aqueous Si(SiH₃)₃–Br + H2O reaction (Si–Br cleavage, cluster model of Si following a halogen etch), pure water, 3 explicit water molecules added, via the associative pathway by LC-ωPBE-D3(BJ)/SMD//B3LYP-D4 (remark: this method missed its lab check; rough, as its top isn't a saddle) => overall free-energy barrier ΔG‡ (25 °C, largest climb from the reactants or any earlier minimum) 24.1 kJ mol⁻¹, log₁₀(k_TST/s⁻¹) per bond (pure H₂O, 25 °C) 8.6
aqueous Ge(GeH₃)(OH)₂-H + OH⁻ reaction (Ge–H scission in a cluster model of Ge), extra explicit waters: 3, etchant: 1 M, mechanism: associative by ωB97M-V/SMD//B3LYP-D4 (remark: this method missed its lab check; ωB97M-V's barriers for Ge and SiGe are far above those from measured etch rates) => overall free-energy barrier ΔG‡ (25 °C, largest climb from the reactants or any earlier minimum) 95.0 kJ mol⁻¹, log₁₀(k_TST/s⁻¹) per bond (25 °C, [etchant] = 1 M) -3.9, log_10 of the per-bond second-order Eyring rate constant (M⁻¹ s⁻¹) at 25 °C in the dilute limit -3.9